zinc-blende GaAs, (Ga(As)–Hᵢ) defect complex, charge 0, spin 1/2, about Cs symmetry, nucleus: As with 4 Ga at 2.43 to 2.46 Å, 3.87 Å from the atom with the most spin / HSE (remark: the isotropic part lacks core polarization; in a test radical the isotropic part was over 25% off the all-electron value) / smallest-magnitude principal value of the ⁷⁵As hyperfine tensor 15.3 MHz / principal HFCC A(⁷⁵As), intermediate in magnitude 18.7 MHz / largest-magnitude principal value of the ⁷⁵As hyperfine tensor 87.3 MHz